Simulation summary

Task: estimate the r2SCAN on HSE06 geometries result for Si-site Mn (Mn_{Si}) in zinc-blende SiC (3C polytype, charge 0, spin 3/2, about Cs symmetry, nucleus: Mn with 4 C at 1.97 to 1.99 Å, part of the defect and with the most spin).
Answer: net spin on the atom (in its Voronoi cell) 3.006 electrons

Task: estimate the rev-vdW-DF2 result for Si/Ti-terminated Ti5Si3(0001) with one Ti atom 0.2 Å below the surface replaced by Sb (remark: not fully relaxed).
Answer: height of Sb above the clean surface's top atoms -0.03 Å, displacement of Sb from the lattice site 0.28 Å, distance from Sb to the nearest Si 2.82 Å, distance from Sb to the nearest Ti 2.85 Å, Bader charge of Sb -0.53 e and largest displacement of a host atom 0.39 Å

Task: estimate the HSE06 on r2SCAN geometries result for a Zn atom (bonded to 4 O; 3.85 Å from the defect) (the higher in coupling of 2 such) at two interstitial H from a split H2 (charge 0; as one H on metal and a hydroxyl; the metals nearest to either H are Zn at 1.6 Å, Zn at 2.4 Å, Zn at 2.5 Å, In at 2.6 Å and In at 2.7 Å) in amorphous In-Zn oxide (In:Zn = 1:5) (remark: such values missed their lab check; a learned potential made the glass; includes a lasting rearrangement of the glass).
Answer: quadrupole coupling C_Q of ⁶⁷Zn 41.4 MHz

Q: What does transition-state theory on r2SCAN+rVV10 give for the reaction W(CO)5* → W(CO)4* + CO* (further dissociation; following W(CO)6 → W(CO)5* + CO*; the grafted W is bonded to three Co of the surface) on Co(0001) clean surface (periodic surface cell, 0.84 nm²) (remark: not checked against measurements; the saddle may be that of another motion)?
A: The log10 of the rate constant of crossing the barrier in s⁻¹ (from the start of the path, 100 °C) is 7.5, the log10 of the rate constant of crossing the barrier in s⁻¹ (from the start of the path, 200 °C) is 8.7, the log10 of the rate constant of crossing the barrier in s⁻¹ (from the start of the path, 300 °C) is 9.5 and the log10 of the rate constant of crossing the barrier in s⁻¹ (from the start of the path, 400 °C) is 10.1.

Q: What does HSE06 give for monoclinic P21/c HfO2 co-doped with Al (12.5%) and Mo (6.25%) on the cation sublattice (unstressed, disorder represented by a single Hf26Al4Mo2O64 quasirandom cell) (remark: not checked against measurements)?
A: The mean optical permittivity is 4.31.

Q: What does harmonic transition-state theory on r2SCAN+rVV10//rev-vdW-DF2 give for the reaction HCOOH* → COOH* + H* on Ir(211) precovered with 1.6 hfac per nm² (1.82 nm² cell, hfac: hexafluoroacetylacetonate) (remark: the same calculation in rev-vdW-DF2 missed its lab check on clean surfaces' barriers; the barrier may be too high, as the path starts above the reactants' lowest state; the path may rise further; only an estimate, as no saddle converged)?
A: The log10 of the forward rate constant in s⁻¹ (200 °C) is 6.8, the log10 of the forward rate constant in s⁻¹ (300 °C) is 7.7, the log10 of the forward rate constant in s⁻¹ (400 °C) is 8.4 and the log10 of the backward rate constant in s⁻¹ (300 °C, per site at unit coverages) is -0.6.

Q: What does DD-PBE0 on r2SCAN geometries give for an extra Rh atom in amorphous SiOₓ with x = 1.75 (charge state q = 0, lowest-energy site per supercell, averaged over supercells) (remark: not checked against measurements; the glass is a bond-switching model)?
A: The solution energy (against a free Rh atom) is -1.63 eV.

Task: estimate the HSE06 ΔSCF on r2SCAN+rVV10 geometries result for a surface O atom (bonded to 5 La; 3.2 Å below the adsorbate-free surface's top heavy atom) beside the adsorbed product of the step O-H* + O-Hf(C5H5)(NMe2)2* → (O)2Hf(C5H5)(NMe2)* + HNMe2 (earlier: HfCp(NMe2)3 binds at O-H and loses NMe2 as HNMe2) on hydroxylated hexagonal La2O3(0001), with 10.0 OH per nm² (coverage 0.83 per nm²) (remark: its lab check passed, but had no case like this; one of several forms of this termination; the surface is metastable, as it has a lower form; the product may have lower forms; a little less sure, as it converged slowly).
Answer: core-level O 1s binding energy (from the vacuum level of the adsorbate-free surface, calibrated to one measured line) 531.62 eV